Simulation summary

Q: What does r2SCAN meta-GGA give for WRh (space group Pmma, #51)?
A: The total magnetic moment per atom is 0.00 μB per atom.